Computed values

[r²SCAN] trigonal As2Cs2O6Zr in P-3m1: volume = 18.7 Å³/atom
[r2SCAN+rVV10] monoclinic InOSr3 in C2/c: volume = 31.8 Å³/atom
[r²SCAN] orthorhombic Co6FeMn5 in Cmmm: volume = 11.5 Å³/atom
[r²SCAN] Ti2MnFeIr2Ga2 in P-4m2: volume = 14.0 Å³/atom